Simulation summary

| formula | space group | case | functional | remark | substitutional energy [eV] |
|---|---|---|---|---|---|
| AlB2-type NbB$_{2}$ | P6/mmm, hexagonal | Hf substitutional on Nb, (0001)-oriented, in-plane biaxial strain of +1.2%, 1 of 8 sites doped | rev-vdW-DF2 | doubtful: it includes the strain energy of another functional's geometry | -1.18 |
| ordered Sc$_{0.5}$Al$_{0.5}$N | R$\bar{3}$m, rhombohedral | Pb substitutional on Sc, biaxial ε$_{∥}$ = +2% in (0001) ({111} in cubic indices), 1/8 substitution | PBEsol | doubtful: it includes the strain energy of another functional's geometry | 7.91 |
| ordered Cd$_{0.25}$Hg$_{0.5}$Zn$_{0.25}$Te | I$\bar{4}$, tetragonal | Ga substitutional on Cd, 1 of 4 replaced | r2SCAN+D4+SOC | doubtful: it includes the strain energy of another functional's geometry | 1.04 |
| ThGa$_{2}$ | P6/mmm, hexagonal | Si substitutional on Ga, (0001)-oriented, in-plane biaxial strain of -0.75%, 1 of 16 sites doped | PBEsol | - | 0.08 |
| Cd$_{4}$Zn$_{2}$S$_{3}$Se$_{3}$ | P3m1, trigonal | I substitutional on S (site 2 of 3), 1 of 9 replaced | PBE+D4 | doubtful: it includes the strain energy of another functional's geometry | 1.20 |
| Bi$_{3}$SbSeTe$_{5}$ | P1, triclinic | Ti substitutional on Bi (next to 1 Se and 5 Te), 1 of 9 replaced | PBE+D3(BJ) | doubtful | -0.81 |
| ordered HfSe$_{1.5}$Te$_{0.5}$ | P3m1, trigonal | Sb substitutional on Se (site 2 of 3), 1 of 12 replaced | PET-OMat-S (machine-learned potential) | doubtful: it includes the strain energy of another functional's geometry | 2.50 |
| PdSi | P213 | As substituting for Si, 1 in 16 | r2SCAN | - | 0.32 |